## one In atom on free-standing pristine monolayer 1T-HfS2
RPBE on r²SCAN+rVV10 geometries results
remark: the same calculation in r2SCAN+rVV10 missed its lab check; may not be converged
energy relative to the free atom (at the transition state for passing through): 3.65 eV

## 1T-TiS₂ monolayer, free-standing, with one top-side S point vacancy and one Ti atom
r²SCAN+rVV10 results
remark: this method missed its lab check
energy relative to the free atom (at the transition state for passing through): -3.52 eV
energy relative to bulk Ti (at the transition state for passing through): 1.36 eV
energy relative to an adatom on the pristine sheet (at the transition state for passing through): 1.93 eV

## single Li atom on suspended pristine single-layer 1H-MoS₂, 2% biaxial tension applied
HSE06+rVV10 on r²SCAN+rVV10 geometries results
remark: the same calculation in r2SCAN+rVV10 missed its lab check; the saddle is unconfirmed
energy relative to the free atom (at the transition state for passing through): 1.21 eV

## one Cu atom on free-standing monolayer 1H-WSe2 with one Se vacancy in the upper face
HSE06+rVV10 on r²SCAN+rVV10 geometries results
remark: the same calculation in r2SCAN+rVV10 missed its lab check; the path crosses beside the opening
energy relative to the free atom (at the transition state for passing through): 1.01 eV
energy relative to an adatom on the pristine sheet (at the transition state for passing through): 1.93 eV

## one Ni atom on free-standing monolayer 1H-MoSe2 with a vacancy of one Mo and three of its Se neighbours (cut from the upper face)
r²SCAN+rVV10 results
remark: this method missed its lab check; the top is a crossing of two electronic states
energy relative to the free atom (at the transition state for passing through): -4.99 eV
energy relative to bulk Ni (at the transition state for passing through): -0.14 eV
energy relative to an adatom on the pristine sheet (at the transition state for passing through): -2.14 eV

## single Mo atom on suspended pristine single-layer 1H-WSe₂, 4% biaxial tension applied
HSE06+rVV10 on r²SCAN+rVV10 geometries results
remark: the same calculation in r2SCAN+rVV10 missed its lab check; may not be converged
energy relative to the free atom (at the transition state for passing through): -0.55 eV

## one N atom on free-standing pristine monolayer 1H-WS2
HSE06-D3(BJ) on r²SCAN+rVV10 geometries results
remark: r2SCAN+rVV10 missed the one such barrier measured; bonds of the sheet break open; partly strain, at r2SCAN+rVV10's lattice constant
energy relative to the free atom (at the transition state for passing through): 0.50 eV
energy relative to ½ N2 (at the transition state for passing through): 5.37 eV

## single Ti atom on unsupported monolayer hexagonal BN with a six-atom ring hole passivated by 6 H, one per rim atom
r²SCAN+rVV10 results
remark: this method missed its lab check; an electronic state is unsure
energy relative to the free atom (at the transition state for passing through): -0.26 eV
energy relative to bulk Ti (at the transition state for passing through): 4.62 eV
energy relative to an adatom on the pristine sheet (at the transition state for passing through): 0.58 eV